Calculated properties

According to HISS, a Se vacancy with added H near the interface of amorphous HfO2 on monolayer WSe2 (1.6 Å into the monolayer WSe2 from interface 1) (remark: one site in one model; one charge is only metastable; the same calculation in HSE06 missed its lab check) has a transition level above valence band of monolayer WSe2 (-2/-3) of 2.38 eV.